Calculated properties

Crystal; Symmetry; Case; Theory; Remark; Result; experimental value
wurtzite cadmium sulfide; -; (10-10)-plane biaxial strain: +1%; PBEsol; -; calculated band-gap energy 1.0 eV; unstrained CdS (hexagonal, P63mc): band gap = 2.42 eV
HfTi2NiSi4 (hafnium titanium nickel silicide); Pm; (100)-plane biaxial strain: -0.75%; r2SCAN; -; volume 15 Å3/atom; -
RuAl (ruthenium aluminide); Pm-3m; using the NiAl cell parameters; PBE+SOC; -; electronic DOS in a window of about ±0.2 eV centered on the Fermi energy 0.625 states/eV per atom; -
Pb4HgS5; I-4m2; -; TPSS; doubtful; directionally averaged hole effective mass (harmonic mean) 0.771 mₑ; -
Y2Sc3N5 (yttrium scandium nitride); C2/m; (100)-plane biaxial strain: +1%; r2SCAN; -; volume 13 Å3/atom; -
In3GaS4 (indium gallium sulfide); Cmmm; using the In3GaSe4 cell parameters; PBEsol; -; electronic DOS in a window of about ±0.2 eV centered on the Fermi energy 0.314 states/eV per atom; -
intermetallic MgAl3; Cmmm; (001)-plane biaxial strain: -1.5%; MEAM (force field); -; volume 18 Å3/atom; -
intermetallic Al3Mn; Pm-3m; -; PBEsol; -; "mass density 4.061 g/cm³; mean nearest-neighbour distance 2.698 angstrom; lattice parameter a 3.816 angstrom; average Al-site bond length (12 nearest neighbors) 2.698 angstrom"; Al3Mn (phase not stated): density = 3.896 g/cm³ (X-ray)